Computed values

* BF$_4$Na (Pmn2$_1$, No. 31): r²SCAN mass per unit volume 2.57 g/cc, ΔE vs. competing phases 8 meV per atom; vs observed: BF4Na (ferruccite, Cmcm): density 2.49 g/cm³ (observed)